First-principles data

## ordered AlSe0.5S0.5, As_S in a sheet, on 1 of 8 sublattice sites
LDA results
net spin moment of the cell: 1 μB
largest spin moment on one atom: 0.515 μB

## rhombohedral As2In4PSb (R3m, #160), Si_Sb, on 1 of 4 sublattice sites
r2SCAN results
remark: doubtful: the moment doesn't fit the electron count, so bands are partly filled on this k-mesh
net spin moment of the cell: 0.584 μB
largest spin moment on one atom: 0.054 μB

## tetragonal N5Sc3Y2 (I4/mmm, #139), O_N (next to 6 Sc), doped with 20% oxygen
PBE results
remark: doubtful
net spin moment of the cell: 0.078 μB
largest spin moment on one atom: 0.032 μB

## AsFe2SbO6 (R3m), neutral H interstitial, 30-atom cell
PBE results
remark: doubtful
net spin moment of the cell: 0.112 μB
largest spin moment on one atom: 3.755 μB

## Ruddlesden–Popper O7Sr3Ti2, La_Sr (12-fold site), on 1 of 6 sublattice sites
PBE results
remark: doubtful: the moment doesn't fit the electron count, so bands are partly filled on this k-mesh
net spin moment of the cell: 0.697 μB
largest spin moment on one atom: 0.116 μB

## trigonal MoSe3TeW (P3m1, #156), neutral V_W (next to 6 Se), 36-atom host supercell
PBE results
net spin moment of the cell: 0.000 μB
largest spin moment on one atom: 0.000 μB

## trigonal ordered Mg0.5Zn0.5O (P3m1, #156), Ga_Zn (site 3 of 3), doped with 16.7% gallium
PBEsol results
remark: doubtful
net spin moment of the cell: 0.146 μB
largest spin moment on one atom: 0.040 μB

## rhombohedral Cd6SSe5 (R3, #146), neutral V_Cd (site 4 of 4), 24-atom host supercell
r2SCAN results
remark: doubtful: the moment doesn't fit the electron count, so bands are partly filled on this k-mesh
net spin moment of the cell: 1.482 μB
largest spin moment on one atom: 0.253 μB

## orthorhombic BrCsIK (Pmm2, #25), neutral V_Br, biaxial ε∥ = +1%, (100) plane in the ordered lattice's basis, cell size 32 atoms
r2SCAN results
remark: doubtful
net spin moment of the cell: 1 μB

## HfZrS4 (P-3m1), As substituting for S (next to 3 Hf), under +1.5% of biaxial strain in the (0001) plane, 1 in 16
r2SCAN results
remark: doubtful
net spin moment of the cell: 0.312 μB
largest spin moment on one atom: 0.086 μB

## InGaAl2N4 (P-42m), C substituting for N, 1 in 16
PBE results
net spin moment of the cell: 1 μB
largest spin moment on one atom: 0.524 μB

## rhombohedral MgO3Pb (R3c, #161), Ag_Mg, doped with 25% silver
PBEsol results
net spin moment of the cell: 1.048 μB
largest spin moment on one atom: 0.432 μB